MS2 predicts that Mn5Si3-type Y<sub>5</sub>Si<sub>3</sub> has a formation energy of -0.7 eV/atom.
optB88-vdW predicts that zircon-type EuVO<sub>4</sub> has a formation energy of -3.0 eV/atom.
r2SCAN0 gives Y2C electride (R-3m) a formation energy of -0.4 eV/atom.
In experiments on Sc3CrO6 (R-3), a = 8.82, c = 10.22 Å. r2SCAN+U gives scandium chromium oxide (Sc<sub>3</sub>CrO<sub>6</sub>) (R-3) a lattice constant a of 8.773 Å and a cell parameter along the c axis of 10.225 Å.
BEEF-vdW, with its ensemble's spread predicts that titanium chloride (TiCl<sub>4</sub>) (P2<sub>1</sub>/c) has a formation energy of -1.8 eV/atom.
When AgI (P63mc) is measured, the bulk modulus is 23.84 GPa (wurtzite, 298 K, adiabatic, Hill average of measured single-crystal constants, ultrasonic pulse). r2SCANh predicts that beta-AgI (P63mc) has a bulk modulus B of 28 GPa.
HSE06+D3 predicts that α-InCl (P2<sub>1</sub>3) has a theoretical smallest direct gap of 2.58 eV.
In experiments on InVO4 (Cmcm), the bulk modulus is 69 GPa (CrVO4-type). vdW-DF3-opt2, Reuss's bound, as under hydrostatic pressure gives InVO4 (Cmcm) a bulk modulus B of 74 GPa.